Within DFT-HSE06, La3AgMn4O12 (P2, #3) is found to have a computed bandgap energy of 0.00 eV.
SrPd4In (F-43m, #216) was studied in DFT-r2SCAN, where its average QTAIM charge of Sr equals 1.33 e, its average QTAIM charge of Pd equals -0.44 e and its average QTAIM charge of In equals 0.44 e.
Within DFT-r2SCAN, MnNi6Zn (P4/mmm, #123) is found to have an elastic constant C11 of 340 GPa, an elastic constant C12 of 72.4 GPa, an elastic constant C13 of 161 GPa, an elastic constant C33 of 256 GPa, an elastic constant C44 of 136 GPa and an elastic constant C66 of 51.3 GPa.
TiCo3Ga2 (P4/mmm) was studied in DFT-r2SCAN, where its ε′(633 nm) equals 12 and its imaginary part of the relative permittivity at 633 nm equals 21.